TlAgCoBr4 in I-4
functional: r2SCAN+U+rVV10
local magnetic moment on Co: 2.62 Bohr magnetons
local magnetic moment on Br: 0.04 Bohr magnetons

K2Li2NpO4 in C2/m
functional: r2SCAN shifted to the HSE06 gap
589 nm refractive index for polarization 12° off the c-axis: 1.74
refractive index at 589 nm for light polarized at 10° to a: 1.80
index of refraction along b at a wavelength of 589 nm: 1.83

Mg2Pd3Zn4 in C2/m
functional: r2SCAN
elastic stiffness constant C44: 74.4 GPa
elastic stiffness constant C55: 45.3 GPa
elastic stiffness constant C66: 55.6 GPa
elastic stiffness constant C15: 19.6 GPa
elastic stiffness constant C25: 9.3 GPa
elastic stiffness constant C35: -27.6 GPa

Cr2(SO4)3 (chromium(III) sulfate) in P2_1/c
functional: r2SCAN+U
3d orbital population per Cr atom (occupied states): 4.0
occupied Cr 3d band center relative to the valence band maximum: -2.25 eV
3p orbital population per S atom (occupied states): 1.2
occupied S 3p band center relative to the valence band maximum: -6.79 eV
2p orbital population per O atom (occupied states): 4.9
occupied O 2p band center relative to the valence band maximum: -3.50 eV

Y3AlO in Cmcm
functional: r2SCAN
elastic stiffness constant C11: 142 GPa
elastic stiffness constant C12: 47.6 GPa
elastic stiffness constant C13: 46.6 GPa
elastic stiffness constant C22: 132 GPa
elastic stiffness constant C23: 55.6 GPa
elastic stiffness constant C33: 154 GPa

C8H11N3O4Zn in P-1
functional: HSE06
calculated VBM–CBM gap: 4.16 eV

Pd3GaO6 in Cmmm
functional: r2SCAN
ρ: 7.28 g cm⁻³

Ag3Au4Ge in I4/mmm
functional: r2SCAN
NN Ag–Au separation: 2.87 Å
NN Au–Ge separation: 2.87 Å

Pb2InPuBr8 in P2/m
functional: r2SCAN+rVV10
NN Pu–Br separation: 2.86 Å
NN Pb–Br separation: 2.95 Å
NN In–Br separation: 3.18 Å

Tl2Sn(PO4)2 in P-3
functional: r2SCAN + spin-orbit coupling
spin-orbit-induced spin splitting in the valence band: 0.00 meV
spin-splitting parameter α of the valence band: 0.00 eV Å
conduction-band spin splitting: 0.00 meV
conduction-band spin-splitting constant α: 0.00 eV Å

Na4PoS in I4_1/amd
functional: r2SCAN shifted to the HSE06 gap + spin-orbit coupling
calculated blueshift of the absorption onset from the bandgap: 0.09 eV
threshold energy for direct absorption of 10 per micrometer: 3.30 eV
α_dir(589 nm): 1.9 per μm
ideal solar cell efficiency for a 0.5 μm thick absorber with direct absorption only: 21.9 %

CaRhSiN in P4/nmm
functional: r2SCAN
remark: metallic, and in good metals electrons carry most of the heat
carrier thermal conductivity at 300 K according to the Wiedemann–Franz law: 17 W/(m K)
bulk modulus divided by modulus of rigidity: 2.06
longitudinal sound velocity: 6.57 km/s
transverse sound velocity: 3.56 km/s
mean sound speed: 3.98 km/s
T_D: 474 K
glass limit of κ_lat: 1.2 W/(m K)

K2B12F12·2H2O in P2_1/c
functional: r2SCAN shifted to the HSE06 gap
threshold energy for direct absorption of 1 per micrometer: 7.97 eV
calculated blueshift of the absorption onset from the bandgap: 3.97 eV
threshold energy for direct absorption of 10 per micrometer: 8.23 eV
α_dir(589 nm): 0.00 per μm
ideal solar cell efficiency for a 0.5 μm thick absorber with direct absorption only: 0.0 %

Mg5ZnIn6 in Immm
functional: r2SCAN
calculated VBM–CBM gap: 0.00 eV

UAsS in P4/nmm
functional: r2SCAN
electric field gradient (EFG) V_zz at arsenic nuclei: -27.4 ×10²¹ V/m²
(V_xx − V_yy)/V_zz at the As site: 0.00
absolute value of eQV_zz/h at the arsenic nucleus: 206 MHz
highest nuclear quadrupole resonance frequency of arsenic: 103 MHz
electric field gradient (EFG) V_zz at sulfur nuclei: -1.64 ×10²¹ V/m²
(V_xx − V_yy)/V_zz at the S site: 0.00

GdH3 in P-3c1
functional: r2SCAN
elastic stiffness constant C11: 185 GPa
elastic stiffness constant C12: 51.4 GPa
elastic stiffness constant C13: 17.0 GPa
elastic stiffness constant C33: 169 GPa
elastic stiffness constant C44: 36.9 GPa
elastic stiffness constant C14: -1.0 GPa